Simulation summary

the reaction Si3H8* + F* → SiH3SiH2SiH2* + HF* on Si-terminated MnP-type RhSi(011) (axes b < a < c) by harmonic transition-state theory on r2SCAN+rVV10//rev-vdW-DF2 (remark: the same calculation in rev-vdW-DF2 missed its lab check on barriers; only an estimate, as no saddle converged) -> log10 of the forward rate constant in s⁻¹ (200 °C, per site at unit coverages) -3.3, log10 of the forward rate constant in s⁻¹ (300 °C, per site at unit coverages) -0.3, log10 of the forward rate constant in s⁻¹ (400 °C, per site at unit coverages) 1.8, log10 of the backward rate constant in s⁻¹ (300 °C, per site at unit coverages) 3.5
3C-silver, substitutional vanadium by RPBE (remark: the same calculation in PBEsol missed its lab check) -> isotropic principal value of the elastic dipole (positive if it expands the crystal) -0.8 eV
InGaZnO4 (P2/m), interstitial H next to interstitial O, Ga and Zn ordered in rows, charge 0, spin 1/2, about C1 symmetry, nucleus: Ga with 4 O at 1.82 to 1.86 Å, 1.82 Å from the atom with the most spin by HSE06 hybrid DFT (remark: this charge is never the stable one) -> quadrupole coupling eQVzz/h of ⁶⁹Ga -14.9 MHz, field-gradient asymmetry η 0.70, net spin on the atom (in its Voronoi cell) -0.006 electrons, net s spin on the atom (in its PAW sphere) -0.004 electrons, net p spin on the atom (in its PAW sphere) -0.005 electrons, net d spin on the atom (in its PAW sphere) 0.005 electrons
adsorbed CC(O)CO on Mo(111) by optB88-vdW//rev-vdW-DF2 (remark: the same calculation in rev-vdW-DF2 missed its lab check) -> formation energy (against CH4(g), H2O(g) and H2(g)) 2.72 eV
GaN, layered hexagonal, buckling suppressed by constraint, Sc dopant on 8.33% of cation sites, Ga₄₄Sc₄N₄₈ SQS supercell, one configuration, coherent with wurtzite (0001) at -1% biaxial strain by DFT-LDA (remark: not checked against measurements) -> energy relative to the wurtzite film 569.8 meV per formula unit
HfO₂/SiO₂ on a (110)-oriented silicon substrate, Si atom (bonded to 3 Si at 2.37 to 2.39 Å; 3.8 Å from the defect's centre; 0.3 Å into the Si from the Si/SiO2 interface at the channel's lower face) at interstitial H (charge -1; 2.3 Å into the amorphous SiO2 from the SiO2/HfO2 interface nearest the channel's lower face) in a stack by HSE06 ΔSCF (remark: atoms' shifts narrowly missed their lab check; one small model of the interface; a bond of the stack has broken; the frozen core made Si's shifts 12% too large in test molecules) -> core-level Si 2p binding-energy shift (relative to the mean line inside the Si without the defect) -1.36 eV
single Ir adatom at an A-type step on Ir(111) with 50% In in the edge row, at every other site by r2SCAN+rVV10 (remark: the adatom is metastable, as it's lower once it enters or rearranges the surface; the added element's arrangement is assumed) -> distance to the nearest Ir atom (at the step's foot) 2.52 Å, Bader charge (at the step's foot) -0.20 e, magnitude of its Hirshfeld spin moment (at the step's foot) 0.00 μB
AlMe2Cl adsorbed on bare Ge(100), with buckled dimers (p(2×2)), coverage 0.78 per nm², intact by rev-vdW-DF2//r2SCAN+rVV10 (remark: the same calculation in r2SCAN+rVV10 missed its lab check; counts from the monomer, though the vapour can be largely dimers; at best metastable, as a reacted form is lower in r2SCAN+rVV10) -> adsorption energy (negative if bound) -1.28 eV
Rh (rhodium metal) (Fm3̄m), freestanding 0.67-nm-thick (110)-oriented thin film, thickness: 5 atomic layers, top-side adsorbate: ordered O at 9.8 atoms/nm², temperature: 300 K, transport direction: [11̄0] by PBEsol on rescaled r2SCAN geometries (remark: not checked against measurements; functionals differ widely on its moments) -> ballistic conductance per width 13.0 G₀/nm, ballistic conductance per cross-sectional area 1.50 ×10¹⁵ S/m², ratio to the bulk's ballistic conductance per area 0.647, ratio to the bulk's conductivity (at the same constant relaxation time) 0.355, ratio to the clean film's ballistic conductance (along the same crystal direction) 0.808
the reaction CH2OH* → CH2* + OH* on Mo/N-terminated β-Mo2N(001) by r2SCAN+rVV10//rev-vdW-DF2 (remark: the same calculation in rev-vdW-DF2 missed its lab check; the program warned about an electronic state) -> activation barrier from the adsorbed reactant 0.52 eV
β polymorph of Si₃N₄ with 6.0 NH₂ and 6.0 NH per nm² on its (0001) facet, recoil ejection of Si(NH2) from the surface, 22.62 eV center-of-mass recoil of Si(NH₂) along the outward normal, with its Si atom 2.27 Å below the highest atom and 3 Si-N bonds to the substrate, cell area 1.50 nm², T = 0 K, one trajectory by r2SCAN molecular dynamics -> force pulling the Si(NH2) back (at 56.99 fs) 1.64 eV/Å, force pulling the Si(NH2) back (at 70.96 fs) 0.46 eV/Å, force pulling the Si(NH2) back (at 85.3 fs) 0.08 eV/Å, force pulling the Si(NH2) back (at 98.78 fs) 0.02 eV/Å
surface decomposition of CH₂C* to CHC* + H* on the Si termination of TaSi₂(101̄2) by RPBE//rev-vdW-DF2 (remark: not checked against measurements) -> reaction energy (each species adsorbed separately) 0.03 eV
polar orthorhombic ZrO₂ with both Sn substitution (6.25% of cation sites) and uncompensated O-site vacancies (3.12% of O sites), zero external stress, one special quasi-random Zr₃₀Sn₂O₆₂ cell, domain-wall-free switching with interchange of the spacer and polar layers by r2SCAN+rVV10 (remark: this method missed its lab check; real films switch at far lower fields) -> intrinsic coercive field from the path's steepest slope (forward) 8.3 MV/cm, intrinsic coercive field from the path's steepest slope (backward) 4.5 MV/cm
antipolar orthorhombic (Pbca) HfO2 with La on 6.25% of the cation sites and Mo on 3.12% of the cation sites, stress-free, one quasi-random Hf29La2MoO64 cell by r2SCAN meta-GGA (remark: not checked against measurements) -> energy relative to the polar Pca21 phase -13.6 meV per formula unit
amorphous In-Ga-Zn-O (In:Ga:Zn = 2:3:1), Ga atom (with a share of the trapped electrons; neighbours O at 1.87, 1.88 and 1.99 Å; nearest metal Ga at 2.65 Å; 2.61 Å from the defect) at an O vacancy holding one H (charge -1; as H on metal; the missing O was bonded to 1 In and 2 Ga; nearest metals Ga at 2.0 Å, In at 2.1 Å, Ga at 2.2 Å, Ga at 2.6 Å and Ga at 3.4 Å) by HSE06 on r2SCAN geometries (remark: such values missed their lab check; a learned potential made the glass; it may ionize in a larger cell; metals trap two of the electrons, and in HSE06 such forms are almost never as stable as charge +1) -> quadrupole coupling C_Q of ⁷¹Ga 23.0 MHz, field-gradient asymmetry η 0.78
gaseous PClBr2, name: dibromochlorophosphine by ωB97X-D3(BJ) -> P-Cl distance 2.038 Å, P-Br distance (center to ligand) 2.207 Å, Br-P-Br angle 100 degrees, Br-P-Cl angle 100 degrees
two-layer SnS₂ with antiparallel alignment and atomic planes ordered AbC AcB from bottom to top, stacking order: bottom → top, anions: uppercase, doping: symmetric dual gate, carrier temperature: 300 K, geometry: fixed by DFT-LDA (remark: not checked against measurements) -> share of the carriers on layer 1 from the bottom with 0.3×10¹³ electrons per cm² 0.35, share of the carriers on layer 2 from the bottom with 0.3×10¹³ electrons per cm² 0.65, share of the carriers on layer 1 from the bottom with 1×10¹³ electrons per cm² 0.36, share of the carriers on layer 2 from the bottom with 1×10¹³ electrons per cm² 0.64, share of the carriers on layer 1 from the bottom with 3×10¹³ electrons per cm² 0.40, share of the carriers on layer 2 from the bottom with 3×10¹³ electrons per cm² 0.60
(013) twin boundary of monoclinic HfO₂ by HSE06 hybrid DFT (remark: from thin grains and few k-points, so it can be tenths of an eV off; a lower structure may exist; may depend on the cell's size) -> calculated band gap 5.41 eV, highest occupied level relative to the bulk valence band maximum 0.26 eV, lowest empty level relative to the bulk conduction band minimum -0.01 eV
adsorbed pyridine on the bare Cu(111) surface, molecular adsorption, coverage 1.14 nm⁻² by r2SCAN+rVV10 (remark: this method missed its lab check) -> adsorption energy (negative if bound) -0.98 eV
SiF2I2 adsorbed on Ni/Si-terminated NiSi(111) by rev-vdW-DF2 -> F-Si bond length within the adsorbate 1.59 Å, longest Si-I bond length within the adsorbate 2.46 Å
amorphous In-Ga-Zn-O (In:Ga:Zn = 10:1:1), O atom (bonded to 3 In and 1 Ga; 2.86 Å from the defect) at an O vacancy holding one H (charge +1; as H on metal; the missing O was bonded to 4 In; nearest metals In at 2.0 Å, In at 2.3 Å, In at 2.6 Å, In at 2.7 Å and Ga at 3.4 Å) by r2SCAN meta-GGA (remark: not checked against measurements; a learned potential made the glass; without the cell's charged background, about 0.2 eV higher per unit of positive charge; with the core hole its sign may differ) -> initial-state O 1s binding-energy shift (relative to its element's mean in the defect-free film) 0.07 eV, initial-state O 1s binding-energy shift (relative to the same atom without the defect) 0.26 eV
pristine (100) surface of TiC, inhibitor layer of butanethiol (bound by BuSH → C4H9S* + H*), 1.21 nm² supercell by RPBE//r2SCAN+rVV10 (remark: r2SCAN+rVV10 missed its lab check on layers' densities and losses) -> reaction energy per added molecule (from 0 to 0.8 per nm²) -0.17 eV, reaction energy per added molecule (from 0.8 to 1.6 per nm²) 0.00 eV, reaction energy per added molecule (from 1.6 to 2.5 per nm²) 0.59 eV, reaction energy per added molecule (from 2.5 to 3.3 per nm²) 0.75 eV
aqueous cleavage of the Si-O bond of Si(CH3)3-OSi(OH)3 (a cluster model of a silylated oxide or low-k film) by water (helped by acetic acid), 3 more waters included explicitly, 1 mol dm⁻³ etchant, proceeds directly with no adduct by LC-ωPBE-D3(BJ)/SMD//B3LYP-D4 (remark: this method missed its lab check) -> Gibbs energy of the reactant complex relative to the separated reactants (25 °C) 8.6 kJ/mol, Gibbs energy of the transition state relative to the separated reactants (Si-O forms, Si-O breaks and H transfer, 25 °C) 89.8 kJ/mol, Gibbs energy of the product complex relative to the separated reactants (25 °C) 28.0 kJ/mol
isolated system of one neutral argon atom and one neutral niobium atom, lowest-energy electronic solution found, vs. two non-interacting atoms by scalar-relativistic r2SCAN (remark: not checked against measurements) -> interaction energy (2 Å apart) 2.257 eV, interaction energy (2.2 Å apart) 0.807 eV, interaction energy (2.4 Å apart) 0.226 eV, interaction energy (2.6 Å apart) 0.022 eV, interaction energy (2.8 Å apart) -0.035 eV